First-principles data

TiSiN2F (space group R3m) was studied in r²SCAN+rVV10, for the best-conducting or the mean polarisation, where its energy of the lowest plasmon for the best-conducting or the mean polarisation equals 1.70 eV.
Within r2SCAN, double perovskite Ca₂TiSiO₆ is found to have a density of 4.11 g/cm³, an energy above competing phases of 82 meV/atom and a cohesive energy of 6.34 eV/atom.
Within r2SCAN, AgReO₄ (space group Imma, #74) is found to have a calculated least direct gap of 2.52 eV.
Within r2SCAN, Y2GeSi2 (space group Immm) is found to have an energy of formation of -0.74 eV per atom.
ThBe2H2 (space group P-3m1) was studied in phonons alone in r²SCAN, at 300 K, where its mean free path of electrons at 300 K in r2SCAN equals 33.2 nm.
Within HSE06, CaAlTaO5 (space group C2/c) is found to have a calculated least direct gap of 5.69 eV, a density of 5.38 g/cm³ and an energy above competing phases of -7 meV/atom.
Sr₄SnO₆ (space group R3̄c, #167) was studied in r2SCAN, where its net moment equals 0.00 μB per atom.
Cd(OH)Br (space group R3m, #160) was studied in the Wannier-Mott model (on r²SCAN's masses and permittivity) (remark: by the Wannier-Mott model), where its calculated binding energy of the exciton that the optical gap counts equals 0.19 eV.
Within r²SCAN+rVV10, NaAgPo6 (space group Pm-3m) is found to have a density of 8.69 g/cm³, an energy above competing phases of 69 meV/atom, a cohesive energy of 2.51 eV/atom and a states at Fermi level of 0.41 per eV per atom.
CsNbBr6 (space group F-43m) (temperature: 600, doping: 21) was studied in scattering in proportion to the density of states in r²SCAN with spin-orbit coupling, where its Seebeck coefficient with 10²¹ electrons per cm³ at 600 K, with scattering in proportion to the density of states equals -140 μV/K and its Seebeck coefficient with 10²¹ holes per cm³ at 600 K, with scattering in proportion to the density of states equals 122 μV/K.
Within r2SCAN, TiTa₂B₄ (space group Immm, #71) is found to have a density of 10.65 g/cm³, an energy above competing phases of 15 meV/atom, a cohesive energy of 7.45 eV/atom and a states at Fermi level of 0.18 per eV per atom.
SrZnAl (space group Pnma, #62) was studied in r2SCAN, where its volume equals 24.2 Å³ per atom.
Within r²SCAN+rVV10, VSbO₄ (space group Cc, #9) is found to have an energy of formation of -2.09 eV per atom.
Within PBEsol, Na3Tl2 (space group R-3m) is found to have a phonon-limited resistivity at 300 K along the best direction of 29.64 μΩ cm, a ratio of the highest to the lowest resistivity by direction of 2.71, a phonon-limited resistivity at 77 K by Ziman's formula of 8.99 μΩ cm, a rise of the phonon-limited resistivity with temperature at 300 K of 0.34 % per K, a Drude lifetime of the electrons at 300 K of 6.2 fs and a plasma energy in PBEsol of 4.58 eV.
Within r2SCAN, Ce₃B₂N₄ (space group Immm, #71) (remark: the magnetic order is undecided) is found to have a largest atomic moment of 0.74 μB and a size of the spin polarisation at Fermi level of 0.0 %.
Within Boltzmann equation in PET-MAD, on a structure that the potential relaxed and DFT didn't, Bi₂TiO₅ (space group Cmc2₁, #36) (temperature: 300) is found to have a share of the lattice thermal conductivity that is tunnelling between modes at 300 K by the Boltzmann equation in a learned potential of 35 %, a share of the heat-carrying phonons' scattering that is by four-phonon collisions at 300 K by the Boltzmann equation in a learned potential of 18 % and a free path beyond which half of the heat is carried at 300 K by the Boltzmann equation in a learned potential of 6.5 nm.
Within PBEsol with the coupling to phonons, Y₂NbRu₃ (space group Cmmm, #65) is found to have a Sommerfeld coefficient γ of 5.41 mJ/(mol K²).
ThPdIn (space group P6̄2m, #189) was studied in phonons alone in r²SCAN, at 300 K, where its mean free path of electrons at 300 K in r2SCAN equals 6.4 nm.
Within r2SCAN, Mg₂AsI (space group R3̄m, #166) is found to have a density-of-states mass of the holes of 3.113 mₑ and a holes' distance to the next band at their edge of 0.00 eV.
Within r²SCAN+rVV10, Lu3As2Te (space group P-3m1) is found to have a volume of 24.0 Å³ per atom.
Within r2SCAN, CeMg2Si2-type BaPd₂As₂ is found to have a redness a* less yellowness b* of -6.
Within r²SCAN+rVV10, NbS₂ICl (space group Cm, #8) is found to have a volume of 25.7 Å³ per atom.
Within r²SCAN+U+rVV10, Li₂MnBr₄ (space group Cmmm, #65) is found to have a largest atomic moment of 4.56 μB, a magnetisation of 0.00 T and a lead of parallel spins over the best other order of -1 meV per magnetic atom.
Within PBE, Ba₂Zn₃Se (space group R3̄m, #166) is found to have a density of 4.80 g/cm³, an energy above competing phases of 105 meV/atom, a cohesive energy of 2.35 eV/atom and a states at Fermi level of 0.34 per eV per atom.
NaLiTe (space group Pnma, #62) was studied in HSE06+D3, where its calculated band gap equals 3.44 eV.
Within r2SCAN, Na₃NbS₄ (space group I4̄2m, #121) is found to have a density of 2.14 g/cm³, an energy above competing phases of 44 meV/atom and a cohesive energy of 3.96 eV/atom.
Within r2SCAN, Zr₂ZnAl₃ (space group R3̄m, #166) is found to have an energy of formation of -0.58 eV per atom.
LiIr3 (space group Imm2) was studied in phonons alone in r²SCAN, at 300 K, where its mean free path of electrons at 300 K in r2SCAN equals 6.1 nm.
Within r2SCAN, Ba3CaMoO7 (space group Cmcm) is found to have a density of 5.72 g/cm³ and a cohesive energy of 5.73 eV/atom.
Within r²SCAN, of the electrons alone, at long wavelengths, NaSCN (space group Pmn2₁, #31) is found to have a refractive index of 1.658 and a birefringence of 0.263.
delafossite CuScO₂ (space group R3̄m, #166) was studied in r2SCAN, where its net moment equals 0.00 μB per atom.
Within r2SCAN, Na₃TmHg₂Pb₂ (space group Pn3̄m, #224) (remark: 4f moments left out) is found to have a net moment of 0.00 μB per atom.